DFT results

zinc-blende GaN in F-43m, #216 by PET-OMat-S (machine-learned potential) => energy difference ΔE with respect to the wurtzite phase 2.85 meV atom⁻¹